compound, space group, case, method, "near-Fermi-level density of states (DOS, window half-width ≈ 0.4 eV) [states/eV per atom]"
RhNiAuIn, "F-43m, cubic", "V_Au×, 32 atoms/cell", MGGAC, 0.692